First-principles data

a-SiO2, reaction Si-O + CH3OH → Si-OCH3 + H-O of one molecule with one Si-O bond, one representative site, d(Si–O) = 1.62 Å, ∠Si–O–Si = 142°, attacked Si bound to 4 O, leaving O to 2 Si
functional: r²SCAN+rVV10
remark: barely checked against measurements; a learned potential made the glass; probably about 0.2 eV too low, to judge by coupled cluster on molecules
transition-state energy (relative to the free gas and the empty glass): 1.27 eV
activation barrier (from the molecule's lowest state beside the bond): 1.84 eV